Task: estimate the r2SCAN result for ScFe2CP (space group #63).
Answer: cell volume per atom 12.1 A^3/atom

Task: estimate the r2SCAN result for Gd3Co3Ga (space group #63).
Answer: cell volume per atom 19.7 A^3/atom

Task: estimate the r2SCAN result for BaSrLaBiO6 (space group #2).
Answer: cell volume per atom 16.5 A^3/atom

Task: estimate the r2SCAN result for U2Ni2Sn (space group #127).
Answer: cell volume per atom 19.7 A^3/atom